HgFeC4N4S4 in I-4, #82, substitutional Br on the S site, 1/8 substitution | r2SCAN | DOS within ~0.4 eV of E_F 0.176 states/eV per atom | near-E_F spin polarization -91.45 % | net magnetic moment of the simulation cell (spin only) 7 Bohr magnetons | largest atomic spin magnetic moment 3.289 Bohr magnetons
H6Cu3ZnO6Cl2 in P-3m1, neutral Zn-on-Cu antisite, 36-atom cell | PBEsol+U | net magnetic moment of the simulation cell (spin only) 5 Bohr magnetons | largest atomic spin magnetic moment 0.704 Bohr magnetons
MgScGaSe4 in P222 | SevenNet-0 (machine-learned potential) | S-wave velocity of the polycrystalline material 1.745 km s⁻¹ | θ_D from elastic constants 191.9 K
AgAl6(11-20) surface in R-3m, #166, 4.3 Å thick film | HSE06 | DOS within ~0.2 eV of E_F 0.329 states/eV per atom
Ti2FeRh5B2 in P4/mbm, #127, substitutional Cu on the Rh site (14-fold site), 1/20 substitution | PET-OMat-S (machine-learned potential) | substitution energy 1.20 eV
fluorite-type PtIn2, substitutional Fe on the In site, 1/16 substitution | HSE06 (remark: doubtful) | net magnetic moment of the simulation cell (spin only) 3.176 Bohr magnetons
Zr2Ta3Ge4 in P21/c, Sc substituting for Ta (14-fold site), 1 in 12 | r2SCAN+SOC (remark: doubtful: it includes the strain energy of another functional's geometry) | substitution energy -0.82 eV
RbK3In4Sb4H4 in R3m | PET-OMat-S (machine-learned potential) | E_f -0.27 eV atom⁻¹
Pd2CuAl(100) surface in I4/mmm, #139, 6.0 Å thick film | r2SCAN+D3(BJ)-ATM (remark: doubtful) | DOS within ~0.2 eV of E_F 0.262 states/eV per atom
Sr3Cu2Fe2As4 in P-3m1, #164, neutral antisite As on the Fe sublattice, supercell of 33 atoms | r2SCAN | mean outward NN displacement Δr around the defect 0.255 angstrom | maximum displacement of a host atom from its unrelaxed position 0.263 angstrom
La3AgAu in Cmcm, #63 | MACE-MPA-0 (machine-learned potential) | E_f -0.42 eV atom⁻¹
Cr2RhN(11-20) surface in R3m, #160, 5.4 Å thick film | PBEsol (remark: doubtful) | surface energy per unit area 2.90 J m-2
KNaZnO2 in C2/c, (001) surface, 6.7 Å film | r2SCAN | conduction band minimum below the vacuum level 1.81 eV
Ag2In2GeSe6 in Cc, #9, neutral missing Ge atom, supercell of 44 atoms | HSE06 | theoretical largest energy gap near the Fermi level 1.168 eV | theoretical electronic gap between occupied and empty levels 1.168 eV; vs expt.: undoped Ag2In2GeSe6 (Cc): optical gap = 1.55 eV (single crystal, 300 K, at fixed absorption level 300 cm-1, optical transmission)
ordered Mg0.125Cd0.125Zn0.75O in P3m1, #156, neutral missing Zn atom (site 1 of 2), 32-atom cell, μ_i = μ_i(pure element) | PBEsol | formation enthalpy 5.56 eV
CaMg2CdTe3Se in Immm | PBEsol (remark: doubtful) | harmonic average of the effective mass of holes over crystal directions 0.891 m0